Calculations on Sr3ZrNb2O9 (P-3m1, no. 164) with r2SCAN meta-GGA (remark: doubtful: the cell and its end members may not have kept one structure) yield a ΔH_mix relative to SrNbO3 (Pm-3m) and SrZrO3 (Pm-3m) of 12.27 meV/atom.